DFT results

According to r²SCAN+rVV10, antipolar o-Hf0.5Zr0.5O2 (Pbca) with Ce substituted at 12.5% of the cation sites (coherent with the (111) plane of the polar phase at +2% biaxial strain, in its own most stable orientation, one SQS supercell (Hf14Zr14Ce4O64)) has a Bader charge of Ce (average) of 2.41 e, a Bader charge of Hf (average) of 2.73 e, a Bader charge of Zr (average) of 2.69 e and a Bader charge of O (average) of -1.34 e.